DFT results

formula, space group, system, theory, result
FeO8RbS2, "P-3, no. 147", T/K = 300, r2SCAN+U, median phonon mean free path for heat conduction 5.7 nm; median lifetime of the phonons responsible for heat conduction 2.5 ps
grossular (Al2Ca3O12Si3), -, T/K = 600, r²SCAN, median phonon mean free path for heat conduction 28 nm; v_median of heat-carrying phonons 5.2 km/s; median lifetime of the phonons responsible for heat conduction 5.6 ps
bradleyite (CMgNa3O7P), -, T/K = 300, r²SCAN, median phonon mean free path for heat conduction 11 nm; median lifetime of the phonons responsible for heat conduction 2.8 ps
Ni(VO)2(PO4)2·4H2O, "I4/m, no. 87", T/K = 300, r2SCAN+U, median phonon mean free path for heat conduction 23 nm; median lifetime of the phonons responsible for heat conduction 8.3 ps
N2O6Pd, "P21/c, no. 14", T/K = 300, r2SCAN+rVV10, median phonon mean free path for heat conduction 15 nm; median lifetime of the phonons responsible for heat conduction 6.0 ps
Ge3O12Sr3Y2, "Ia-3d, no. 230", T/K = 300, r²SCAN, median phonon mean free path for heat conduction 50 nm; v_median of heat-carrying phonons 3.1 km/s; median lifetime of the phonons responsible for heat conduction 13 ps
BaMgP2O7, P21/c, at 300 K, r²SCAN, median phonon mean free path for heat conduction 21 nm; median lifetime of the phonons responsible for heat conduction 6.5 ps
K2LiO4V, "C2/m, no. 12", T/K = 300, r²SCAN, median phonon mean free path for heat conduction 4.7 nm; median lifetime of the phonons responsible for heat conduction 1.8 ps
Ba2BiO6Sc, "Fm-3m, no. 225", T/K = 300, r²SCAN, median phonon mean free path for heat conduction 5.1 nm; v_median of heat-carrying phonons 2.9 km/s; median lifetime of the phonons responsible for heat conduction 2.9 ps
Dy2Zn(SO4)2(TeO3)2, P-1, at 300 K, r²SCAN, median phonon mean free path for heat conduction 19 nm; median lifetime of the phonons responsible for heat conduction 7.8 ps
C4H8Cl2CoO2, "C2/c, no. 15", T/K = 300, r2SCAN+rVV10, median phonon mean free path for heat conduction 3.6 nm; median lifetime of the phonons responsible for heat conduction 1.6 ps
C2LaLiO6, "C2/c, no. 15", T/K = 600, r²SCAN, median phonon mean free path for heat conduction 8.4 nm; median lifetime of the phonons responsible for heat conduction 2.5 ps